Calculated properties

1. polar Pca2₁ phase of Hf₀.₅Zr₀.₅O₂ with 12.5 cat.% Nd and compensating vacancies on 3.12% of O sites, stress-free, one quasi-random Hf14Zr14Nd4O62 cell: HSE06 average clamped static dielectric constant 24.6, clamped static relative permittivity along a (long axis) 20.8, ε22^S (static) 24.9, static dielectric constant along the polar c axis at fixed strain 28.0
2. Ce-alloyed polar Pca2₁ ZrO₂ with Ce on 6.25% of cation sites, stress-free, one quasi-random Zr30Ce2O64 cell: r2SCAN+rVV10 average clamped static dielectric constant 26.3, clamped static relative permittivity along a (long axis) 22.3, ε22^S (static) 27.9, static dielectric constant along the polar c axis at fixed strain 28.7